DFT results

r2SCAN meta-GGA gives HMnCl3 in #2 (remark: not the ground state; doubtful) a hole eff. mass (directional harmonic avg.) of 1.496 m0.